{"compound": "In₃AlN₂P₂", "space_group": "Cm", "method": "GGA-PBEsol", "volume per atom [A^3/atom]": 18.5}
{"compound": "BaAl₂ZrO₆", "space_group": "R32", "method": "QSGW+BSE", "lowest direct exciton binding energy [eV]": 0.567, "spectral position of the lowest-energy bright exciton [eV]": 5.298, "refractive index at 589 nm including excitonic effects": 2.054}
{"compound": "Co3PdGe4", "space_group": "C2/m", "method": "LDA", "remark": "doubtful: it includes the strain energy of another functional's geometry", "formation energy [eV atom⁻¹]": -0.32}
{"compound": "B2CSe", "space_group": "I-42d", "method": "r²SCAN", "theoretical direct gap E_g,dir [eV]": 1.060}
{"compound": "ScIrTiSi2", "space_group": "C2/m", "method": "LDA", "remark": "doubtful: it includes the strain energy of another functional's geometry", "formation energy [eV atom⁻¹]": -0.94}
{"compound": "wurtzite ZnO", "space_group": "P63mc", "method": "SCAN+rVV10", "m_e* [m0]": 0.18, "expt.": "electron mass = 0.28 m_e (hexagonal (C6v), single crystal)"}
{"compound": "Sr₂Co₂CuO₅", "space_group": "Amm2", "method": "HSE", "remark": "doubtful: the cells may be in different spin or electronic states, so their differences needn't come from the stated change", "net spin moment [μB per atom]": 0.58}
{"compound": "K3Na6SbAs2O12", "space_group": "I222", "system": "on the lattice of Rb3Na6SbAs2O12", "method": "M05-2X", "theoretical band gap [eV]": 7.96}
{"compound": "ZrCd₂", "space_group": "I4₁/amd", "system": "(001) plane strained biaxially by -1.5%", "method": "r²SCAN", "density of states within about 0.4 eV of the Fermi energy [states/eV per atom]": 0.847, "energy relative to the unstrained structure [meV atom⁻¹]": 3.136, "mean in-plane stress σ_∥ (positive = tensile) [GPa]": -1.415}
{"compound": "VRu₃", "space_group": "Pm3̄m", "method": "vdW-DF-C09", "bulk elastic modulus [GPa]": 309}
{"compound": "boron monoselenide (BSe)", "space_group": "R3̄m", "system": "pressure: 1 GPa", "method": "HSE06+D3", "theoretical band gap [eV]": 2.61}
{"compound": "OsGe", "space_group": "P2₁3", "method": "rev-vdW-DF2", "theoretical band gap [eV]": 0.32}
{"compound": "NbTaGe", "space_group": "I4/mmm", "method": "PET-OMat-S (machine-learned potential)", "volume per atom [A^3/atom]": 17.6}
{"compound": "TiNiPtCu", "space_group": "Pmmm", "system": "pressure: 6 GPa", "method": "GGA-PBEsol", "theoretical band gap [eV]": 0.00}
{"compound": "RuCo3Ag", "space_group": "R3m", "system": "at 2 GPa", "method": "r²SCAN", "density of states within about 0.2 eV of the Fermi energy [states/eV per atom]": 0.781, "spin polarization near the Fermi level [%]": -33.53, "largest atomic spin magnetic moment [μB]": 2.015}
{"compound": "Zr2AuGa3", "space_group": "R-3m", "method": "rSCAN", "density of states within about 0.2 eV of the Fermi energy [states/eV per atom]": 0.497}